First-principles data

formula; system; functional; remark; E_removal (easiest site found, any ligands from the surface) [eV]
germanium (100)-(2×1) with a single hydrogen on each dimer atom, after 1.6 H per nm² are replaced by fluorine; removal of one surface atom as GeF2(g), A = 1.28 nm² per surface cell; r2SCAN+rVV10; "not checked against measurements; an upper bound"; 4.08